Calculated properties

HSE06 + SOC run on ScInO3 (Pnma), holes finished: Seebeck coefficient α for a doping density of 1e+18/cm³ at 900 K = 746 uV/K, Seebeck coefficient α for a doping density of 1e+19/cm³ at 900 K = 548 uV/K, Seebeck coefficient α for a doping density of 1e+20/cm³ at 900 K = 352 uV/K, Seebeck coefficient α for a doping density of 1e+21/cm³ at 900 K = 175 uV/K